According to MS2, a Br$_{\mathrm{P}}$ center in ordered chalcopyrite ZnSnP$_2$ (25% Br doping) has a calculated largest energy gap near the Fermi level of 0.315 eV and a calculated energy separation between the highest filled and lowest empty states of 0.315 eV. In experiments on undoped ZnSnP2 (I-42d), the band gap is 1.45 eV (298 K).